| crystal | system | theory | remark | result |
|---|---|---|---|---|
| methylated amorphous SiO2 (a model of SiOCH), with 2.8 Si-CH3 and 1.4 OH per nm² | reaction [C4H12NSi]* + RuCpEt(CO)2 → [C4H12NSi]Ru(C5H5)Et(CO)* + CO (RuCpEt(CO)2 = dicarbonyl(cyclopentadienyl)(ethyl)ruthenium) at a full inhibitor layer of bis(dimethylamino)dimethylsilane (bound by SiMe2(NMe2)2 + H* → SiC4H12N* + C2H7N; 0.7 per nm²), 1.45 nm² cell, gas at 10 Pa | transition-state theory on r2SCAN+rVV10 | not checked against measurements; from a constrained structure, not a true saddle; one patch of a glass that a learned potential made; the slab may have a lower form; with estimated vibrations | lg(r_net / s⁻¹) per site, competing pathways excluded, T = 150 °C -24.1; lg(r_net / s⁻¹) per site, competing pathways excluded, T = 250 °C -19.8; lg(r_net / s⁻¹) per site, competing pathways excluded, T = 350 °C -16.8 |
| a-Si3N4 with 4.3 NH2/nm² and 4.3 NH/nm² | reaction N-H* + MoCl5 → N-MoCl4* + HCl at a full inhibitor layer of 2,2,6,6-tetramethyl-3,5-heptanedione (enol) (bound by Hthd + NH2* → C11H19O2* + NH3; 1.7 per nm²), less one molecule per cell,, 1.16 nm² cell, gas at 10 Pa | transition-state theory on HSE06-D3(BJ)//r2SCAN+rVV10 | not checked against measurements; an unconfirmed saddle; its edge-sharing tetrahedra may be unusually reactive; its electronic state is in doubt; one patch of a glass that a learned potential made; the adsorbed precursor is ionized, so this holds only at about one per cell; the reference layer relaxed to a lower form; the slab has a lower form; with estimated vibrations | lg(r_net / s⁻¹) per site, competing pathways excluded, T = 250 °C 4.1; lg(r_net / s⁻¹) per site, competing pathways excluded, T = 400 °C 4.1; lg(r_net / s⁻¹) per site, competing pathways excluded, T = 550 °C 4.0 |